[r²SCAN] Zr4InSiC2 (P-6m2): ρλ along the worst axis = 29.2 ×10⁻¹⁶ Ω m²
[r²SCAN] LiSrLaS3 (lithium strontium lanthanum sulfide) (Pnma): m*h,a = 1.0 mₑ, hole effective mass along c = 1.0 mₑ, b-axis hole mass mh,b = 3.1 mₑ